## cubic diamond (C), V_C center
DD-RSH-CAM results
transition level above valence band (-1/-2): 5.12 eV
transition level below conduction band (-1/-2): 0.46 eV

## 4H-SiC (No. 186), Ge_Si–B_C complex
r²SCAN results
transition level above valence band (+1/0): -0.09 eV
transition level above valence band (0/-1): 0.36 eV

## zinc-blende GaP, V_P–S_P complex
HSE results
remark: the host may rearrange around S_P–v_P(0); S_P–v_P can rearrange into a lower defect
transition level above valence band (+2/0): 0.79 eV
transition level below conduction band (+2/0): 1.45 eV

## InSiP3 (No. 62), Se_P center, site 4c at 0.13 0.25 0.1
DD-RSH-CAM results
transition level above valence band (+1/0): 0.45 eV
transition level below conduction band (+1/0): 0.01 eV

## monoclinic Ga2O3, V_Ga–S_O complex
r²SCAN results
remark: S_O–v_Ga can rearrange into a lower defect
transition level above valence band (0/-1): 2.16 eV
transition level above valence band (-1/-3): 2.16 eV

## wurtzite ZnO, S_O–N_O complex
PBE0 results
remark: N_O–S_O(+4) may not be converged; N_O–S_O can rearrange into a lower defect
transition level above valence band (+4/+3): 0.56 eV

## diamond cubic Si (Fd-3m), Pt on Si's site next to interstitial Si
r²SCAN results
remark: Pt_Si–Si_i(+1) has rearranged away from the named sites; Pt_Si–Si_i(0) has rearranged away from the named sites
transition level above valence band (+1/0): -0.07 eV

## Na6CdCl8 (Fm-3m), S on Cl's site, site 24e at 0.24 0 0
HSE results
transition level above valence band (+3/+2): 0.74 eV
transition level below conduction band (+3/+2): 4.86 eV
transition level above valence band (+2/+1): 0.88 eV
transition level below conduction band (+2/+1): 4.72 eV
transition level above valence band (+1/0): 1.87 eV
transition level below conduction band (+1/0): 3.73 eV

## TiGeO4 (No. 14), V_O center, site 4e at 0.35 0.7 0.66
HSE results
remark: further charges may be stable
transition level above valence band (+2/+1): 3.04 eV
transition level below conduction band (+2/+1): 0.19 eV
transition level above valence band (+1/0): 3.04 eV
transition level below conduction band (+1/0): 0.18 eV

## GeSi3O8 (No. 154), V_O center, site 6c at 0.21 0.64 0.8
HSE results
remark: further charges may be stable
transition level above valence band (+2/0): 2.87 eV
transition level below conduction band (+2/0): 4.10 eV

## chalcopyrite BeSiAs2 (No. 122), H_i center
DD-RSH-CAM results
transition level above valence band (+1/-1): 0.97 eV
transition level below conduction band (+1/-1): 0.71 eV

## C3H3InO6 (P63), N on O's site, site 6c at 0.02 0.58 0.76
HSE results
transition level above valence band (+1/-1): 3.66 eV
transition level below conduction band (+1/-1): 3.15 eV

## BaHfSi3O9 (No. 188), Al_Hf center
HSE results
remark: further charges may be stable
transition level above valence band (0/-1): 0.91 eV
transition level below conduction band (0/-1): 5.56 eV

## CaGa2O4 (No. 14), V_O center, site 4e at 0.03 0.53 0.82
HSE results
remark: further charges may be stable
transition level above valence band (+2/0): 2.77 eV
transition level below conduction band (+2/0): 2.12 eV

## La3AlO6 (No. 36), N_O center, site 4a at 0 0.45 0.69
r2SCAN with HSE06 band edges results
remark: further charges may be stable
transition level above valence band (+3/+2): 1.26 eV
transition level below conduction band (+3/+2): 4.53 eV
transition level above valence band (+2/0): 1.57 eV
transition level below conduction band (+2/0): 4.22 eV
transition level above valence band (0/-1): 2.43 eV
transition level below conduction band (0/-1): 3.37 eV

## HgCd2Te3 (Cmc21), interstitial H
DD-RSH-CAM results
transition level above valence band (+1/-1): 1.29 eV
transition level below conduction band (+1/-1): 0.11 eV

## Tm2Ti2O7 (No. 227), O_i center
HSE results
remark: further charges may be stable; 4f levels left out
transition level above valence band (0/-2): 1.32 eV
transition level below conduction band (0/-2): 3.09 eV

## Sr2SnO4 (No. 64), Sn_i center
DD-RSH-CAM results
remark: further charges may be stable
transition level above valence band (+4/+2): 3.54 eV
transition level below conduction band (+4/+2): 2.60 eV
transition level above valence band (+2/0): 4.53 eV
transition level below conduction band (+2/0): 1.61 eV

## YSi3N5 (No. 19), V_Y center
HSE results
transition level above valence band (-2/-3): 1.74 eV
transition level below conduction band (-2/-3): 3.41 eV

## Ge(SeO3)2 (P21/c), N on O's site, site 4e at 0.28 0.16 0.98
r2SCAN with HSE06 band edges results
transition level above valence band (0/-1): 2.53 eV
transition level below conduction band (0/-1): 3.29 eV

## BeAl2SiN4 (No. 121), Tm_Al center
r2SCAN with HSE06 band edges results
remark: 4f levels left out
transition level above valence band (+1/0): 0.83 eV
transition level below conduction band (+1/0): 3.86 eV

## 2H-MoS2 (P63/mmc), Ti on Mo's site next to a vacancy of S
r²SCAN results
transition level above valence band (0/-1): 0.03 eV
transition level above valence band (-1/-2): 0.46 eV

## Al7BN8 (No. 8), Na_B center
DD-RSH-CAM results
transition level above valence band (+1/0): 1.37 eV
transition level below conduction band (+1/0): 4.59 eV
transition level above valence band (0/-2): 2.13 eV
transition level below conduction band (0/-2): 3.83 eV

## kesterite Cu2ZnGeS4 (No. 82), Al_Ge center
r2SCAN with HSE06 band edges results
transition level above valence band (0/-1): 0.07 eV
transition level below conduction band (0/-1): 1.83 eV

## Ca6SnO8 (No. 225), Sn_i center
DD-RSH-CAM results
transition level above valence band (+4/+2): 3.12 eV
transition level below conduction band (+4/+2): 3.42 eV
transition level above valence band (+2/0): 5.29 eV
transition level below conduction band (+2/0): 1.25 eV
transition level above valence band (0/-1): 5.93 eV
transition level below conduction band (0/-1): 0.60 eV

## Li2HfO3 (C2/c), O vacancy, site 8f at 0.23 0.42 0.51
DD-RSH-CAM results
remark: further charges may be stable
transition level above valence band (+2/+1): 4.88 eV
transition level below conduction band (+2/+1): 2.80 eV
transition level above valence band (+1/0): 5.61 eV
transition level below conduction band (+1/0): 2.06 eV
transition level above valence band (0/-2): 7.03 eV
transition level below conduction band (0/-2): 0.64 eV

## AgZnPS4 (No. 33), Zn_S center, site 4a at 0.11 0.75 0.33
r2SCAN with HSE06 band edges results
transition level above valence band (+2/+1): 1.07 eV
transition level below conduction band (+2/+1): 2.33 eV
transition level above valence band (+1/0): 1.30 eV
transition level below conduction band (+1/0): 2.10 eV
transition level above valence band (0/-2): 2.03 eV
transition level below conduction band (0/-2): 1.37 eV

## Cu2GaBS4 (No. 82), S_Ga center
HSE results
transition level above valence band (-2/-3): 2.12 eV
transition level below conduction band (-2/-3): 0.95 eV

## Zn2VN3 (No. 36), Li_Zn center
HSE results
transition level above valence band (0/-1): 0.06 eV
transition level below conduction band (0/-1): 2.29 eV

## delta-GeS2, F_S center, site 16d at 0 0.25 0.01
DD-RSH-CAM results
transition level above valence band (+1/0): 2.24 eV
transition level below conduction band (+1/0): 1.88 eV
transition level above valence band (0/-1): 2.41 eV
transition level below conduction band (0/-1): 1.70 eV

## HfAs8O18 (No. 15), H_i center
DD-RSH-CAM results
transition level above valence band (+1/-1): 4.22 eV
transition level below conduction band (+1/-1): 2.60 eV

## BaV2TeO8 (No. 14), La_Ba center
HSE results
transition level above valence band (+1/0): 2.22 eV
transition level below conduction band (+1/0): 1.66 eV